According to B3LYP-D4/C-PCM, the transition state in the aqueous cleavage of the Ga-N bond of GaCl2(H2O)-NHGa(OH)2(H2O) (a cluster model of GaN) by acid hydrolysis with H3O⁺ (3 further explicit waters, etchant at 1 mol/L, hydrolysis; at this point: Ga-N breaks) has a Ga–N distance to the leaving group of 3.279 Å and an imaginary frequency magnitude of 58 cm-1.

According to B3LYP-D4/C-PCM, the transition state for hydrolytic cleavage of the Ga-N bond of the GaF$_{2}$(H$_{2}$O)-NHGa(OH)$_{2}$(H$_{2}$O) cluster of GaN under acid attack by H$_{3}$O⁺ in water (3 further explicit waters, etchant at 1 mol/L, hydrolysis; at this point: Ga-N breaks and H transfer) has a Ga–N distance to the leaving group of 2.924 Å and an imaginary frequency magnitude of 171 cm-1.